formula & space group & case & functional & remark & change in relaxed work of separation per Ta atom (bulk-to-surface segregation energy, negative if embrittling) [eV] & relative change in relaxed W_sep vs. the pure crystal [%] \\
\hline
Rh & Fm-3m & cleavage through a sheet of Ta on Rh sites in the (111) plane, 4.0 Ta per nm² or 1 per 4 primitive cells of the plane, neutral cell, cut between atomic planes 2.19 Å apart & r²SCAN+rVV10 on r²SCAN geometries & the same calculation in r2SCAN missed its lab check; r2SCAN probably overstates the clean faces' magnetism & 0.46 & 5.6 \\
Ru & P63/mmc & cleavage through a sheet of Ta on Ru sites in the (0001) plane, 5.26 Ta per nm² or 1 per 3 primitive cells of the plane, neutral cell, cut between atomic planes 2.13 Å apart & r²SCAN+rVV10 on r²SCAN geometries & the same calculation in r2SCAN missed its lab check & -0.31 & -4.0 \\